First-principles data

At the r²SCAN with the gap of HSE06, with independent particles level, Ta4Sr5O15 (P-3m1, No. 164) shows a max. principal optical refractive index extrapolated to zero photon energy of 2.05 and an effective single-oscillator energy of 9.2 eV.

According to PBEsol, at 300 K with vibrations, Mn3Ni2O8 (C2/m, No. 12) has an atomic volume at 300 K with phonon contributions (PBEsol) of 9.56 A^3/atom.

At the r2SCAN level, TaMn3Pd12 (P4/mmm) shows a V/N of 14.9 A^3/atom.

At the r²SCAN, for the best-conducting or the mean polarisation level, AlHf3C2 MAX phase (remark: above a zero of ε1 at 1.66 eV that is too damped to count) shows an energy ħω_pl of the lowest plasma resonance (highest-conductivity or mean polarisation) of 17.93 eV.

At the r²SCAN+rVV10 level, Cu(NH3)2(C2N3)2 (P21/c, No. 14) shows a ΔHf of 0.04 eV per atom.

According to derived from AMSET without the carriers' screening of phonons (r²SCAN's bands fitted to HSE06's, with spin-orbit coupling), and from the phonons' Boltzmann equation (r²SCAN+rVV10), Zn2SiSe4 (I-4, No. 82) (temperature: 600, bands: hse06, carriers: holes, doping: 19) has a peak p-type ZT at 600 K with the lattice thermal conductivity scaled from 300 K of 0.197.

According to PBEsol, with independent particles, GaAg3Sc4 (P4/mmm, No. 123) (gap: HSE06, wavelength: 248, period: 100, width: 30, height: 150) has a film refractive index at 248 nm of 2.25 and a thin-film extinction coefficient (k) at λ = 248 nm of 1.86.

According to r2SCAN, the (100) surface of Ta2NiAs (P21/m) (no spin) has a work function of 4.37 eV.

According to PBEsol, rock-salt TaC (Fm-3m) has a modulus of rigidity of 232 GPa and a Young's modulus (Y) of 570 GPa. When it is measured, the shear modulus is 220 GPa (B1, 300 K) and the Young's modulus is 560 GPa.

According to r2SCAN, zinc orthovanadate (Cmce, No. 64) has a high-frequency dielectric constant of 4.59, a minimum optical vibrational frequency of 100 cm^-1, a max. Gamma-point phonon frequency (incl. LO/TO splitting) of 929 cm^-1, a largest principal refractive index of 2.15 and a max. principal BEC of V of 4.01 e.

At the HSE06 level, ZnSb4O9 (P2/c, No. 13) shows a largest principal value of the lattice thermal conductivity tensor at 300 K (HSE06, phonon BTE) of 4.43 W m⁻¹ K⁻¹.

At the r2SCAN level, a Sc3Si5(11-21) slab (P-62m, No. 189) shows a surface energy σ of 1.11 J/m².